Calculated properties

[PET-OMat-S (machine-learned potential)] Sc5RuPd4 (110) (space group P4/mmm, tetragonal), film 6.9 angstroms in thickness: γ_surf = 1.3 J m-2